Computed values

crystal & space group & system & theory & remark & result \\
\hline
Ag2Y2SeSTe2 & Cm & - & hybrid DFT (HSE06) & doubtful: it includes the strain energy of another functional's geometry & energy of mixing from YAgSeTe and YAgSTe in the R-3m structure 9.280 meV/atom \\
BMgO$_3$Rb & P2$_1$3, cubic & neutral vacant Mg site, cell size N$_{atoms}$ = 24 & LAK & - & calculated widest gap near the Fermi level 4.445 eV; calculated gap between filled and empty levels 0.000 eV \\
Co$_7$Ge$_6$Hf$_4$ & Im$\bar{3}$m, cubic & Zr substitutional on Hf, 1 of 8 replaced & hybrid DFT (HSE06) & - & substitution energy -0.1 eV \\
La$_5$Sb$_6$Y & C2/m, monoclinic & (0 1 0) slab, 13.6 Å thick film & DFT (PBEsol) & - & work function 3.5 eV \\